First-principles data

Within RPBE-D3//r2SCAN+rVV10, atomic O adsorbed on α-cristobalite SiO2(101) with 4.9 single silanols per nm² (coverage 0.61 per nm²) (remark: the same calculation in r2SCAN+rVV10 missed its lab check; at best metastable, as a reacted form is lower in r2SCAN+rVV10; a bond of the surface opens) is found to have an adsorption energy (negative if bound) of -1.08 eV and an adsorption energy (against half a free O2 molecule) of 1.81 eV.